{"compound": "Ba1 Ce1 Ni2 Si2", "space_group": "P-3m1", "method": "GGA-PBE", "density [g/cm^3]": 5.84, "energy above the convex hull of competing phases [meV atom⁻¹]": 144, "cohesive energy E_c [eV atom⁻¹]": 4.69, "DOS at the Fermi level [per eV per atom]": 1.34}
{"compound": "Cu3 N2 Na3", "space_group": "R32", "method": "r²SCAN", "density [g/cm^3]": 3.56, "cohesive energy E_c [eV atom⁻¹]": 3.05}